When LiInOTe [Pmm2, orthorhombic] (-2.25% isotropic strain within the (001) plane) is calculated with GGA-PBEsol, the electronic density of states near the Fermi level (within about 0.2 eV) is 0.279 states/eV per atom, the average electron speed at the Fermi level is 4.817 10⁵ m/s and the avg. in-plane stress (+ = tension) is -0.806 GPa.